First-principles data

Compound & Space group & System & Method & Remark & Result \\
\hline
rhombohedral GaBNSb & R3m, No. 160 & - & PET-OMat-S (machine-learned potential) & - & volume 15.6 Å³/atom \\
Hf4ZrC5 & C2/m & neutral Hf vacancy (site 2 of 2), 30-atom cell & r2SCAN meta-GGA & - & density of states within about 0.4 eV of the Fermi level 0.279 states/eV per atom \\
orthorhombic NaAlAsI & Fmmm, No. 69 & - & DFT-LDA & - & mean electron effective mass 0.14 m_e \\
Sb$_2$Te$_3$ (antimony telluride) & - & Bi$_{Te}$ (6-fold site) in a sheet, doped with 16.7% bismuth, biaxially strained in-plane by -0.5% & PW91 & - & computed widest gap near the Fermi level 0.603 eV; computed gap between filled and empty levels 0.000 eV \\
tetragonal MgCdSi$_2$As$_4$ & I$\bar{4}$, No. 82 & - & HSE06@PBE & - & computed band gap 1.85 eV \\
tetragonal ordered ZnS$_{0.8}$Se$_{0.2}$ & I$\bar{4}$, No. 82 & Al$_{Zn}$ (next to 4 S), 1 out of 15 & PET-OMat-S (machine-learned potential) & - & substitution energy 0.15 eV \\
monoclinic HfSn$_2$SSe$_5$ & Cm, No. 8 & 2D form, 2 layers thick & PBE+D3(BJ) & doubtful & ionization energy 5.78 eV \\
Cu2InGaW4O16 & C2 & - & DFT (PBEsol) & - & formation energy -1.86 eV/atom \\
trigonal TiSnS$_4$ & P$\bar{3}$m1, No. 164 & - & MS2 & - & computed widest gap near the Fermi level 0.533 eV; computed gap between filled and empty levels 0.533 eV \\
monoclinic Tl$_3$AsSeS$_2$ & Cm, No. 8 & - & GW (G0W0 from PBE) & - & computed band gap 1.69 eV \\
In$_2$O$_3$ (indium oxide) & - & (0001)-oriented slab, ca. 10 Å thick & DFT (PBE) & - & ionization energy 6.56 eV \\
orthorhombic TiPdSi$_2$ & Pmc2$_1$, No. 26 & - & MACE-MPA-0 (machine-learned potential) & - & volume 14.6 Å³/atom \\
BAlN$_2$ & - & (11$\bar{2}$0)-oriented slab, thickness ≈ 9 Å, indices referred to the ordered cell, Sc substituted for the outermost Al & optB88-vdW & - & electron affinity 1.03 eV \\
cubic CuGaAl (110) & F$\bar{4}$3m, No. 216 & t$_{film}$ = 8.1 Å & DFT-LDA & - & work function 4.88 eV \\
NiCoS2 & P-3m1 & (10-10) surface, 5.8 Å film & DFT-LDA & doubtful: it includes the strain energy of another functional's geometry & surface energy 0.70 J/m2 \\
orthorhombic ZrTiGe$_2$Si$_2$ (110) & F222, No. 22 & t$_{film}$ = 6.6 Å & DFT (PBEsol) & doubtful: it includes the strain energy of another functional's geometry & surface energy 1.76 J/m2 \\
stannite copper cadmium tin sulfide & - & neutral V$_{Cd}$, 32-atom host supercell & WC & doubtful: the moment doesn't fit the electron count, so bands are partly filled on this k-mesh & computed gap between filled and empty levels 0.000 eV \\
tetragonal YInN$_2$ (110) & P4/mmm, No. 123 & t$_{film}$ = 9.6 Å & vdW-DF-cx & - & work function 3.60 eV \\
monoclinic ordered In$_{0.4}$Al$_{0.6}$P & Cm, No. 8 & neutral V$_{Al}$ (site 1 of 2), vs. pure elements, 30 atoms/cell & PET-OMat-S (machine-learned potential) & - & formation energy 5.04 eV \\
tetragonal Mg$_2$SO (110) & P4/mmm, No. 123 & t$_{film}$ = 9.7 Å & DFT (PBE) & - & ionization energy 5.56 eV \\
orthorhombic TiSiO$_4$ (titanium orthosilicate) & Cmmm, No. 65 & - & HSE03 & - & computed band gap 2.32 eV \\
orthorhombic W$_2$TaMo & Ama2, No. 40 & - & DFT (PBEsol) & - & formation energy 0.10 eV/atom \\
L12 PtNi3 & Pm-3m & (111) surface, 10.6 Å film & PW91 & doubtful & density of states within about 0.2 eV of the Fermi level 1.689 states/eV per atom \\
rhombohedral ordered Ga$_{0.5}$Al$_{0.5}$ & R$\bar{3}$m, No. 166 & Sn$_{Ga}$, Sn doping level: 25% & DFT (PBE) & - & lattice constant a 3.014 Å; mean distance from the doped site to its 12 nearest neighbours 2.998 Å \\